compound, system, method, remark, result
gaseous W(CO)5(NMe3), name: pentacarbonyl(trimethylamine)tungsten, G0W0@ωB97X-D3(BJ)//ωB97X-D3(BJ), not checked against measurements, "vertical ionization energy from occupied level 25 (counted from the HOMO, degenerate levels as one) 34.1 eV"
gaseous iPr-fmd, "name: the neutral radical of the N,N'-diisopropylformamidinato ligand", G0W0@ωB97X-D3(BJ)//ωB97X-D3(BJ), not checked against measurements, "vertical ionization energy from occupied level 25 (counted from the HOMO, degenerate levels as one) 27.3 eV; vertical ionization energy from occupied level 26 (counted from the HOMO, degenerate levels as one) 29.2 eV"
gaseous IrCp(PMe3), name: (cyclopentadienyl)(trimethylphosphine)iridium, G0W0@ωB97X-D3(BJ)//ωB97X-D3(BJ), not checked against measurements, "vertical ionization energy from occupied level 25 (counted from the HOMO, degenerate levels as one) 22.3 eV; vertical ionization energy from occupied level 26 (counted from the HOMO, degenerate levels as one) 22.5 eV; vertical ionization energy from occupied level 27 (counted from the HOMO, degenerate levels as one) 24.4 eV; vertical ionization energy from occupied level 28 (counted from the HOMO, degenerate levels as one) 26.7 eV"